[r2SCAN] FeNi2 (C2/m), (001) surface, ending in half a plane of Ni over Fe: workfunction = 4.17 eV
[HSE06] MgCd2S3 (Cmc21, no. 36), (100) facet, top layer CdS, then MgS, from the bulk band edges: electron affinity χ = 4.10 eV
[r2SCAN] MgCuAl2 (Cmcm, no. 63), (001) facet, top layer Al, then Al: workfunction = 4.27 eV
[r2SCAN] B1 KH, (110) facet, top layer half a layer of KH, then KH: surface energy σ = 0.27 J/m²
[r2SCAN] Zr5Si2Te (I4/mcm, no. 140), (001) facet, top layer half a layer of Te, then 2 Zr: mean tensile surface stress (τ11 + τ22)/2 = 1.0 N/m
[PBE0] low quartz (SiO2), C_O-C_O (remark: C_O–C_O(-4) may not be converged): binding energy for (C_O-C_O)⁻⁴ from C_O⁻² + C_O⁻² (isolated defects minus complex) = -2.33 eV
[r²SCAN with HSE06 band edges] AlSiO3 (P-31m, no. 162), F_O: unpaired electron count at charge +1 = 0.00, unpaired electron count at charge 0 = 1, unpaired electron count at charge -1 = 0.00
[r2SCAN] YCuSe2 (C2/m, no. 12), (001) facet, top layer Se, then Y: mean tensile surface stress (τ11 + τ22)/2 = 0.4 N/m